Computed values

With DFT-r2SCAN, we obtain for BaPd5Sn3 (Cmcm, no. 63) a B_0 of 96 GPa. Calculations on Cu2CdO4 (I4_1/a, no. 88) with r2SCAN+U+rVV10 yield a shear modulus of elasticity of 57 GPa and a Young's modulus of 152 GPa. With DFT-r2SCAN, we obtain for Y5AgTe4 (I4/m, no. 87) (remark: without scattering by electrons; metallic, and in good metals electrons carry most of the heat; the lattice part leaves out scattering by electrons, so may be too high) a κ_ph,a (300 K, r2SCAN BTE) of 10.78 W/mK, a phonon thermal conductivity along b at 300 K from r²SCAN Boltzmann transport calculations of 10.78 W/mK, a κ_L,c(300 K) from DFT (r2SCAN) + phonon BTE of 14.87 W/mK, an isotopically pure average lattice thermal conductivity at 300 K (r2SCAN, BTE) of 12.34 W/mK and a largest eigenvalue of κ_lat (r2SCAN, phonon BTE, T = 300 K) of 14.87 W/mK. Calculations on Ag2BeGeO4 (I-4) with Boltzmann equation in r2SCAN yield an off-diagonal fraction κ_OD/κ_L at 300 K (BTE, r2SCAN) of 15.95 %, a κ_ph anisotropy ratio (max/min, 300 K, r2SCAN-BTE) of 1.55, a smallest principal value of the lattice thermal conductivity tensor at 300 K from the Boltzmann transport equation with r²SCAN of 1.25 W/mK, a r2SCAN BTE mode-averaged phonon linewidth normalized by frequency at 300 K of 4.20 % and an orientationally averaged κ_lat at 300 K from r2SCAN of 1.71 W/mK. Calculations on the (2-1-16) face of BaSr2Au2 (R-3, no. 148) with DFT-r2SCAN yield a surface formation energy of 0.48 J/m². Calculations on TlBrCl (Fmm2, no. 42) with HSEsol (remark: without LO-TO splitting) yield a top zone-centre optical mode of 284 cm^-1. Calculations on Ba2MgH6 (P-3m1, no. 164) (temperature: 300, mass of: H, mass: 16.0) with Boltzmann equation in r2SCAN, with H's mass set to 16 yield a wave-like tunneling fraction of the lattice thermal conductivity at 300 K from the Boltzmann transport equation in r2SCAN with the mass of one element altered of 9.53 %, a four-phonon contribution to the total scattering rate of heat-carrying phonons at 300 K with one element's mass modified (BTE, r2SCAN) of 6.8 %, a κ-weighted median phonon MFP at 300 K with mass substitution on one element (Boltzmann transport, r2SCAN meta-GGA) of 15.2 nm, an a-axis lattice thermal conductivity κ_lat at 300 K with mass substitution on one element (r2SCAN, phonon BTE) of 2.09 W/mK, a phonon thermal conductivity along the b axis at T = 300 K from r²SCAN Boltzmann transport calculations with the mass of one atomic species modified of 2.09 W/mK and a lattice thermal conductivity along the c axis at 300 K (BTE, r2SCAN, one element's mass modified) of 2.55 W/mK. With DFT-r2SCAN, we obtain for YRu2Si2 (I4/mmm, no. 139) a total magnetic moment per atom of 0.00 Bohr magnetons per atom. Calculations on the (013) surface of Y2Ni2Ga (Immm) (no spin) with DFT-r2SCAN yield an electron work function of 3.41 eV. Calculations on antiperovskite Lu3AlC with DFT-r2SCAN yield an average volume per atom of 21.0 Å³/atom. Calculations on Ta2Si (Pnma) with r2SCAN+rVV10 yield a volumetric mass density of 13.39 g/cm³, a decomposition energy ΔE_d (compound minus competing phases) of 30 meV per atom, a cohesive energy of the solid of 7.76 eV/atom and a DOS at E_F of 0.31 per eV per atom. In the lab, Ta2Si (tetragonal, I4/mcm) shows a density of 13.54 g/cm³ (X-ray density). Calculations on BaSr2IrO5 (Immm) with DFT-r2SCAN yield a shear modulus of elasticity of 62 GPa and a Young's modulus of 159 GPa. With r2SCAN+rVV10, we obtain for the (11-26) face of CdGa4As4S (R3m, no. 160) (remark: may be polar) a surface formation energy of 1.03 J/m². Calculations on the (112) face of SrMg2Au4 (I4/mmm, no. 139) with DFT-r2SCAN yield a surface formation energy of 0.86 J/m². Calculations on Ba3ZnO4 (P2_1/m, no. 11) with DFT-r2SCAN yield a formation energy of -2.48 eV/atom. With DFT-r2SCAN, we obtain for Sc2MgIr3 (Cmmm, no. 65) a total magnetic moment per atom of 0.00 Bohr magnetons per atom. Calculations on ordered Mg0.5Hg0.5Te (I-42d, no. 122) (temperature: 600, bands: hse06, carriers: electrons, doping: 19) with perturbation theory (r2SCAN) yield an ε_∞ used in AMSET of 7.7. Calculations on the (001) face of ordered ZnTe0.5S0.5 (I-42d, no. 122) with DFT-r2SCAN yield a surface formation energy of 0.53 J/m². With r2SCAN+rVV10, we obtain for Sc4O (Cmce, no. 64) a theoretical electronic band gap of 0.00 eV. Calculations on VNiAs (Pnma) with r2SCAN+rVV10 yield a volumetric mass density of 7.81 g/cm³, a decomposition energy ΔE_d (compound minus competing phases) of -29 meV per atom, a cohesive energy of the solid of 4.82 eV/atom and a DOS at E_F of 0.42 per eV per atom. With r2SCAN+rVV10, from the elastic constants, we obtain for MgS (F-43m) a polycrystalline P-wave velocity V_P of 6.53 km s⁻¹, a polycrystalline transverse sound velocity of 3.15 km s⁻¹ and a θ_D from the elastic constants C_ij of 367 K. Calculations on Fe2VAl (Fm-3m) with r2SCAN, at 300 K with vibrations yield a vibrationally corrected r²SCAN volume at 300 K of 11.41 Å³/atom. Calculations on the (01-13) surface of NdPa2O6 (P-3m1) with r2SCAN+rVV10 yield a surface formation energy of 1.45 J/m². Calculations on NaRu2V3O12 (P-1) with r2SCAN+U yield a total magnetic moment per atom of 0.00 Bohr magnetons per atom. With r2SCAN+U, we obtain for CeNi(BO3)2 (R-3, no. 148) an average volume per atom of 10.6 Å³/atom. With r2SCAN+rVV10, we obtain for BaSbF5 (Pbcm, no. 57) a volumetric mass density of 4.95 g/cm³, a decomposition energy ΔE_d (compound minus competing phases) of -67 meV per atom and a cohesive energy of the solid of 4.66 eV/atom. Calculations on TmMoO4F (P2_1/c, no. 14) with r2SCAN+rVV10 yield a formation energy of -3.14 eV/atom. Calculations on KNd(CO3)2 (Pmn21) with PBE0 yield a volumetric mass density of 3.68 g/cm³ and a decomposition energy ΔE_d (compound minus competing phases) of -17 meV per atom. With Boltzmann equation in the hybrid HSE06, we obtain for ilmenite-type ZnGeO3 (R-3, no. 148) a ratio of coherences' conductivity κ_C to total lattice thermal conductivity at 300 K (Boltzmann equation, HSE06) of 4.26 %, a HSE06 Boltzmann-transport lattice thermal conductivity anisotropy (highest/lowest direction) at 300 K of 1.59, a smallest eigenvalue of κ_lat (HSE06, phonon BTE, T = 300 K) of 6.38 W/mK, a HSE06 average phonon linewidth-to-frequency ratio at 300 K of 1.9 % and a directionally averaged HSE06 κ_L at 300 K of 8.91 W/mK. With DFT-PBEsol, we obtain for MgHf4N5 (I4/m) a total magnetic moment per atom of 0.00 Bohr magnetons per atom. Calculations on La5Pb3P (P6_3/mcm, no. 193) with DFT-r2SCAN yield a shear modulus of elasticity of 30 GPa and a Young's modulus of 76 GPa. With an independent-particle absorption spectrum (r2SCAN, shifted to HSE06's gap), we obtain for ordered ZnTe0.875S0.125 (F-43m, no. 216) a theoretical blueshift of the optical absorption onset from the electronic band gap of 0.10 eV.